Task: estimate the r²SCAN result for the Hf-Ti-Mn compound HfTiMn2 (space group P4/mmm).
Answer: states at Fermi level with spin-orbit coupling 1.14 per eV per atom and cohesive energy with spin-orbit coupling 4.35 eV/atom

Q: What does r²SCAN give for the Cr-Fe-Ir compound CrFe2Ir9 (space group P4/mmm)?
A: The states at Fermi level with spin-orbit coupling is 0.81 per eV per atom and the cohesive energy with spin-orbit coupling is 5.99 eV/atom.

Task: estimate the r²SCAN result for the platinum gallium silicide Pt2GaSi2 (space group P63/mmc).
Answer: states at Fermi level with spin-orbit coupling 0.28 per eV per atom

Task: estimate the r²SCAN result for the Sr-Rh-Au-Sn compound Sr2Rh4AuSn3 (space group P-4m2).
Answer: states at Fermi level with spin-orbit coupling 0.42 per eV per atom

Task: estimate the r²SCAN result for the iron iridium silicide FeIrSi (space group Pnma).
Answer: states at Fermi level with spin-orbit coupling 0.56 per eV per atom and cohesive energy with spin-orbit coupling 5.61 eV/atom

Task: estimate the r²SCAN+rVV10 result for the strontium palladium zirconium telluride SrPdZrTe3 (space group P21/m).
Answer: states at Fermi level with spin-orbit coupling 0.10 per eV per atom

Q: What does r²SCAN give for the Pd-Pt-Au compound Pd2PtAu (space group P4/mmm)?
A: The states at Fermi level with spin-orbit coupling is 1.31 per eV per atom.

Task: estimate the r²SCAN result for the Ca-Pt-Ga-Sn compound CaPtGaSn (space group C2/m).
Answer: states at Fermi level with spin-orbit coupling 0.29 per eV per atom

Task: estimate the r²SCAN+rVV10 result for La2SbTe (space group P4/mmm).
Answer: states at Fermi level with spin-orbit coupling 0.41 per eV per atom

Task: estimate the r²SCAN+rVV10 result for the barium strontium bismuth fluoride Ba2Sr4Bi3F2 (space group I4/mmm).
Answer: states at Fermi level with spin-orbit coupling 0.46 per eV per atom

Q: What does r²SCAN+rVV10 give for BiBa4OTe (space group Cmcm)?
A: The states at Fermi level with spin-orbit coupling is 0.67 per eV per atom.

Q: What does r²SCAN give for the Cr-Pt-Al compound CrPt2Al4 (space group R-3m)?
A: The states at Fermi level with spin-orbit coupling is 0.16 per eV per atom and the cohesive energy with spin-orbit coupling is 4.92 eV/atom.

Q: What does r²SCAN give for the Mg-Pt-Ag compound Mg3PtAg2 (space group P4/mmm)?
A: The states at Fermi level with spin-orbit coupling is 0.31 per eV per atom.

Task: estimate the r²SCAN+rVV10 result for Ag2SbS3 (space group Imm2).
Answer: states at Fermi level with spin-orbit coupling 0.24 per eV per atom

Task: estimate the r²SCAN result for the lithium uranium titanium sulfide Li2UTiS4 (space group P2/m).
Answer: states at Fermi level with spin-orbit coupling 0.09 per eV per atom

Task: estimate the r²SCAN+rVV10 result for the barium aluminum antimonide Ba2AlSb2 (space group Ibam).
Answer: states at Fermi level with spin-orbit coupling 0.56 per eV per atom